Simulation summary

Q: What does r²SCAN+U give for Mg5Ni3Ta4O18 (space group P3) (remark: the magnetic order is undecided)?
A: The magnetic moment per atom is 0.07 μ_B/atom.

Q: What does r2SCAN give for BaBi7V8O32 (barium bismuth vanadium oxide) (space group P1, triclinic)?
A: The atomic volume is 13.6 Å³ per atom.